InV3O9 in C2/c by Slack's formula on r2SCAN+U's elastic constants → lattice thermal conductivity at 300 K from the Slack model 1.7 W/(m·K)
monoclinic Ga2O3 by Slack's formula on r2SCAN's elastic constants → lattice thermal conductivity at 300 K from the Slack model 8.96 W/(m·K) [observed: thermal conductivity 21 W/(m K) (β)]
Al4TiO8 in C2/m by Slack's formula on r2SCAN's elastic constants → lattice thermal conductivity at 300 K from the Slack model 19.95 W/(m·K)
hexagonal YInO3 in P6_3cm by Slack's formula on r2SCAN's elastic constants → lattice thermal conductivity at 300 K from the Slack model 3.28 W/(m·K)
Ni2GeO4 in Fd-3m by Slack's formula on r2SCAN+U's elastic constants → lattice thermal conductivity at 300 K from the Slack model 9.0 W/(m·K)
CsYZnTe3 in Cmcm by Slack's formula on r2SCAN's elastic constants → lattice thermal conductivity at 300 K from the Slack model 1.2 W/(m·K)
La3AlO6 in Cmc2_1 by Slack's formula on r2SCAN's elastic constants → lattice thermal conductivity at 300 K from the Slack model 2.9 W/(m·K)
CuBS2 in I-42d by Slack's formula on r2SCAN's elastic constants → lattice thermal conductivity at 300 K from the Slack model 15.96 W/(m·K)
CaMgSi2O6 diopside by Slack's formula on r2SCAN's elastic constants → lattice thermal conductivity at 300 K from the Slack model 11.6 W/(m·K) [observed: thermal conductivity 5.02 W/(m K) (diopside, polycrystal, 298 K, average over crystal orientations)]
Ba2VO4 in P2_1/c by Slack's formula on r2SCAN+U's elastic constants → lattice thermal conductivity at 300 K from the Slack model 1.7 W/(m·K)
Zn2PN3 in Cmc21 by Slack's formula on r2SCAN's elastic constants → lattice thermal conductivity at 300 K from the Slack model 16.9 W/(m·K)
beta-Sr2SiO4 in P21/c by Slack's formula on r2SCAN's elastic constants → lattice thermal conductivity at 300 K from the Slack model 3.81 W/(m·K)
TiO2-II in Pbcn by Slack's formula on r2SCAN's elastic constants → lattice thermal conductivity at 300 K from the Slack model 11.2 W/(m·K) [observed: TiO2 (phase not stated): thermal conductivity 8.48 W/(m K) (polycrystal, 300 K)]
AgZn2InTe4 in I-42m by Slack's formula on r2SCAN+rVV10's elastic constants → lattice thermal conductivity at 300 K from the Slack model 1.4 W/(m·K)
MgTiN2 in P2/c by Slack's formula on r2SCAN's elastic constants → lattice thermal conductivity at 300 K from the Slack model 88.26 W/(m·K)
BeCdGe2P4 in I-4 by Slack's formula on r2SCAN+rVV10's elastic constants → lattice thermal conductivity at 300 K from the Slack model 12.7 W/(m·K)
LiNd6O4(BO3)3F2 in C2/c by Slack's formula on r2SCAN's elastic constants → lattice thermal conductivity at 300 K from the Slack model 2.5 W/(m·K)
LaMnSbO6 in P312 by Slack's formula on r2SCAN's elastic constants → lattice thermal conductivity at 300 K from the Slack model 6.38 W/(m·K)
CaHfN2 in R-3m by Slack's formula on r2SCAN's elastic constants → lattice thermal conductivity at 300 K from the Slack model 83.6 W/(m·K)
Na5BiO5 in C2/m by Slack's formula on r2SCAN's elastic constants → lattice thermal conductivity at 300 K from the Slack model 7.1 W/(m·K)
Cu5O2(AsO4)2 in P-1 by Slack's formula on r2SCAN+U's elastic constants → lattice thermal conductivity at 300 K from the Slack model 3.1 W/(m·K)
Al2Ge2O7 in C2/c by Slack's formula on r2SCAN's elastic constants → lattice thermal conductivity at 300 K from the Slack model 7.15 W/(m·K)
cubic ZrOS by Slack's formula on r2SCAN's elastic constants → lattice thermal conductivity at 300 K from the Slack model 6.02 W/(m·K)
Hg2ZnS3 in Cmc2_1 by Slack's formula on r2SCAN's elastic constants → lattice thermal conductivity at 300 K from the Slack model 0.889 W/(m·K)